Calculated properties

formula; case; functional; remark; ²⁷Al isotropic hyperfine coupling constant [MHz]; b(²⁷Al) = (A∥ − A_iso)/2 [MHz]
sapphire (alumina); Ca–Hf complex (CaAl–HfAl), charge +2, spin 1, about C1 symmetry, nucleus: Al with 6 O at 1.79 to 2.16 Å, 5.86 Å from the atom with the most spin; r2SCAN on HSE06 geometries; the isotropic part lacks core polarization; -9.20; 0.16